When a hydrogen interstitial in titanium diboride (P6/mmm, no. 191) (p(H2) = 1 bar, compound formation neglected) is calculated with RPBE on rescaled r2SCAN geometries (remark: not checked against measurements), the common logarithm of the equilibrium H-to-host atom ratio in solid solution at 100 °C is -25.7, the common logarithm of the equilibrium H-to-host atom ratio in solid solution at 400 °C is -15.8 and the common logarithm of the equilibrium H-to-host atom ratio in solid solution at 800 °C is -11.2.

When a complex of the vacancy and a hydrogen interstitial in cubic diamond (carbon) (charge -2, spin 1/2, about Cs symmetry, nucleus: H with 1 C at 1.10 Å, part of the defect, 1.96 Å from the atom with the most spin) is calculated with PBEsol on HSE06 geometries, the isotropic ¹H HFCC a_iso is -0.10 MHz, the T(¹H) (A∥ = A_iso + 2T) is -6.51 MHz and the atomic spin population (Voronoi partitioning) is 0.048 electrons.

When a C atom (bonded to 3 H and Si; one of 3 alike) of intact adsorbed SiHMe3 on Mo(110)-(2×1)-O (θ = 1/2, 3-fold hollow sites) (surface coverage 0.89 nm⁻²) is calculated with r2SCAN on r2SCAN+rVV10 geometries (remark: at best metastable, as a reacted form is lower), the C Bader charge (ground state) is -0.80 e and the highest minus lowest initial-state C 1s core-level shift (CLS) among like atoms is 0.13 eV.

We ran r²SCAN on Sb in place of Si at the Σ = 5 (310) symmetric tilt grain boundary (tilt axis [001]) in fluorite CoSi2 (Si-site substitution at the loosest site, GB area per solute 0.89 nm²) (remark: not checked against measurements) and found that its ΔE_seg from a substitutional site in bulk CoSi2 (negative = attractive) is -0.50 eV.

We ran ωB97M-V//ωB97X-D3(BJ) on the gas-phase dissociative electron attachment e⁻ + Si(OH)2(OEt)2 → Si(OH)2(OEt) + OEt⁻ (remark: not checked against measurements) and found that its E_th (thermochemical, 0 K) is 3.77 eV.

We ran r²SCAN on oxygen interstitial at the Σ75 asymmetric grain boundary (3 -4 0)/(2 -11 10) in face-centered cubic rhodium, misorientation angle 52.2° (site no. 148 of 164 in order of increasing energy from a machine-learning potential, 0.92 solutes per nm²) (remark: not checked against measurements) and found that its segregation energy E_seg, referenced to the lowest-energy site in bulk Rh (negative means segregation is favorable) is -0.06 eV.

When near-interface oxygen vacancy in a-HfO2/a-In3GaZn2O8 (5.1 Å into the amorphous HfO2 from interface 1, total charge +2, reaction: H in the O vacancy + H on a nearby anion → the vacancy + H2) is calculated with HSE06 + transition-state theory with a kT/h prefactor (remark: one path at one site in one model; the reactants have a lower arrangement; not checked against measurements), the log10 k_f (k_f in s⁻¹, ZPE-corrected) at 125 °C is 7.5 and the log10 k_f (k_f in s⁻¹, ZPE-corrected) at 400 °C is 9.9.

When a single Al interstitial in silicon-rich amorphous SiN:H with 13% H content (charge +1 e, most stable site in each amorphous cell, cell-averaged) is calculated with r²SCAN (remark: the glass is a bond-switching model), the net spin moment is 0 μ_B.

We ran r2SCAN+rVV10 on the reaction TiCl4 → TiCl3* + Cl* on clean (0001) facet of Co (0.84 nm² surface unit cell) and found that its Ti–Cl separation at the saddle point for the bond that breaks is 2.68 angstrom, its lower bound on the imaginary frequency of the transition state is 33 cm^-1 and its zero-point energy correction to the transition-state energy relative to the separated reactants is -0.02 eV.

When the argon–tantalum neutral-atom pair in isolation (lowest-lying state found, measured from the free-atom dissociation limit) is calculated with scalar-relativistic PBE0 (remark: not checked against measurements), the interaction energy ΔE_int at 0.7 Å is 574.8 eV, the interaction energy ΔE_int at 0.8 Å is 352.4 eV and the interaction energy ΔE_int at 0.9 Å is 220.1 eV.

When the gas-phase reaction cyclo[C(CH2)CHCHCHCH] → cyclo[C(CH)CHCHCHCH] + H is calculated with PBE0-D3(BJ), the Δ_rH(298 K) is 455.2 kJ mol⁻¹ and the entropy of reaction at 298 K and 1 bar is 126 J/(mol K).

We ran HSE06 on a complex of an arsenic-for-silicon substitution and a phosphorus-for-silicon substitution in alpha-quartz silicon dioxide (+1 charge state, S = 1/2, symmetry close to C1) (remark: this charge is never the stable one) and found that its total spin-up minus spin-down population of the As atoms is 0.39 electrons, its total spin-up minus spin-down population of the O atoms is 0.59 electrons, its total spin-up minus spin-down population of the P atoms is 0.01 electrons and its total spin-up minus spin-down population of the Si atoms is 0.01 electrons.

When single K atom on free-standing monolayer 1H-MoTe2 with one Te of the top layer substituted by O (adsorbed state for incidence from below) is calculated with r2SCAN+rVV10, the K Bader charge is 0.88 e, the K magnetic moment (Hirshfeld) is 0.00 μ_B, the net spin moment is 1 μ_B and the minimum K–Te distance is 3.39 angstrom.

We ran HSE06 on Ca and Sn co-doped wurtzite AlN (8.33% and 8.33% of cation sites, respectively) (zero pressure, one Al40Ca4Sn4N48 SQS) and found that its longitudinal acoustic velocity along c (open circuit) is 9.60 km s⁻¹.

When P on O's site in InGaZnO4 (P2/m) (Ga and Zn ordered in rows, charge 0, spin 1/2, on the O site with 2 Ga and 2 Zn at a mean 2.03 Å, about Cs symmetry, nucleus: O with 1 Ga at 1.84 Å and 2 Zn at 1.95 to 1.98 Å, 2.87 Å from the atom with the most spin, mean of 2 alike) is calculated with HSE06 (remark: this charge is never the stable one), the p-orbital spin population in the atom's PAW sphere is 0.061 electrons.

We ran r²SCAN on wurtzite GaN with Li on 8.33% of the cation sites and Hf on 16.7% of the cation sites (stress-free, one quasi-random Ga36Hf8Li4N48 cell, single domain) (remark: not checked against measurements) and found that its piezoelectric modulus e33 is 1.47 C m⁻², its piezoelectric modulus e31 is -0.39 C m⁻², its piezoelectric modulus e15 is -0.26 C m⁻² and its thin-film piezoelectric stress constant e31,f (clamped) is -0.97 C m⁻².